Computed values

ZrS<sub>2</sub>, isolated sheet
functional: HSE06 hybrid DFT
electron affinity: 5.02 eV

PbSnSSe, isolated sheet, +0.75% biaxial strain in its plane
functional: r2SCAN meta-GGA
remark: doubtful
electron affinity: 2.51 eV

AlNbAs2Br2, sheet, +0.8% biaxial strain in its plane
functional: GGA-PBEsol
remark: doubtful
electron affinity: 4.99 eV

Bi<sub>6</sub>SSe<sub>4</sub>Te<sub>4</sub>, isolated sheet
functional: GGA-PBEsol
remark: doubtful
electron affinity: 4.87 eV

Sb2Se2Te, sheet
functional: SCAN
remark: doubtful
electron affinity: 4.36 eV

Bi<sub>2</sub>SeTe<sub>2</sub>, isolated sheet
functional: HSE06 hybrid DFT
electron affinity: 4.41 eV

SnGeSb<sub>4</sub>Te<sub>8</sub>, isolated sheet, +2% uniaxial strain along a shortest lattice vector
functional: GGA-PBE
electron affinity: 4.37 eV

BiSbSe2Te, sheet, +1% biaxial strain in its plane
functional: optB86b-vdW
electron affinity: 5.06 eV

W<sub>2</sub>S<sub>3</sub>Se, isolated sheet
functional: r2SCAN meta-GGA
remark: doubtful
electron affinity: 3.66 eV

GaInSb2Te6, sheet
functional: HSE06+D3(BJ)
remark: doubtful: the step to a band edge, which was taken from another method's bands, may not hold here
electron affinity: 4.44 eV

SnSiSSe<sub>3</sub>, isolated sheet
functional: r2SCAN meta-GGA
remark: doubtful
electron affinity: 5.59 eV

GeS, isolated sheet
functional: GGA-PBEsol
electron affinity: 3.33 eV